Hf2CoPt (P21/m) by r2SCAN → average distance between Pt and its 9 nearest neighbours 2.758 Å